Q: What does r²SCAN, without spin-orbit coupling, over all directions give for tetragonal ZnIn$_2$SnP$_4$ in I-4?
A: The electron effective mass is 0.10 m_0.